DFT results

crystal; case; functional; remark; result
CH₃C* on Ni/Si-terminated NiSi(111); A = 1.16 nm²; r2SCAN+rVV10//rev-vdW-DF2; "not checked against measurements; may be too high, as it was run without spin"; "mean formation energy per adsorbate at 0.9 per nm², against CH₄(g) and H₂(g) 1.65 eV; mean formation energy per adsorbate at 3.5 per nm², against CH₄(g) and H₂(g) 1.80 eV; mean formation energy per adsorbate at 5.2 per nm², against CH₄(g) and H₂(g) 1.81 eV"
cerium on the hafnium sublattice at the 90-degree head-to-tail (011) domain wall in Pca21-phase HfO₂; twin variants related by b↔c under (a,c,b), charge q = 0, defect site (0, 0, 0) referred to the nonpolar parent cell, one defect for every 74 Å² of wall; HSE06 on r2SCAN+rVV10 geometries; "not checked against measurements; the wall slides freely from some places"; binding energy between defect and domain wall, E_b > 0 for attraction 0.075 eV
amorphous In-Ga-O with In:Ga = 1:2; "Ga atom (neighbours O at 1.89, 1.91, 2.04, 2.05 and 2.09 Å; nearest metal Ga at 3.02 Å; 3.66 Å from the defect) at interstitial H (charge +1; as a hydroxyl; nearest metals Ga at 2.4 Å, In at 2.5 Å, Ga at 2.6 Å, In at 2.7 Å and Ga at 2.8 Å)"; LAK ΔSCF on r2SCAN geometries; "not checked against measurements; a learned potential made the glass; without the cell's charged background, about 0.2 eV higher per unit of positive charge"; gallium 2p core-level binding energy minus its mean value in the film without defects 0.13 eV
single gas-phase pair of neutral S and In atoms; lowest-energy state found, zero impact parameter, as a function of c.m. collision energy; scalar-relativistic CCSD(T); not checked against measurements; "distance of closest approach at 1000 eV 0.567 Å; distance of closest approach at 3000 eV 0.3843 Å"
clean W(110); "Mo(CO)6 adsorbed on a full inhibitor layer of butyltrihydroxysilane (bound by Si(nBu)(OH)3 → SiC4H11O3* + ½ H2; 5.4 per nm²), 1.48 nm² periodic slab, gas held at 10 Pa"; transition-state theory on optB88-vdW//r2SCAN+rVV10; "not checked against measurements; with estimated vibrations"; log10 θ_mol,eq (fractional, non-reactive) at 250 °C -7.9
clean Ru(0001); "surface Ru atom (bonded to 9 Ru, and to 2 C of the adsorbate; 0.1 Å below the adsorbate-free surface's top heavy atom; one of 3 alike) beside the adsorbed product of the step C5H5* → C5H4* + H* (earlier: Cp is adsorbed alone), θ = 0.99 nm⁻²"; RPBE ΔSCF on r2SCAN+rVV10 geometries; "its lab check passed, but had no case like this; the product may have lower forms"; "binding energy of the Ru 3d5/2 photoemission line (zero at the Fermi level, calibrated using one measured line) 279.81 eV; ΔE_B(Ru 3d5/2) relative to the substrate line -0.19 eV"
tetragonal (P42/nmc) ZrO2 with Y on 6.25% of the cation sites and Nb on 6.25% of the cation sites; clamped to the polar phase's (001) plane at 0% biaxial strain, in its own lowest orientation, one quasi-random Zr28Y2Nb2O64 cell; LDA; not checked against measurements; average high-frequency dielectric constant ε_∞ 5.56
gaseous TiCl(NH3)⁺; triplet, cation of: amminechlorotitanium; PBE0-D3(BJ)//ωB97X-D3(BJ); the singlet is spin-contaminated, so the true gap is probably about twice this; S–T gap E_singlet − E_triplet (without ZPVE) 0.41 eV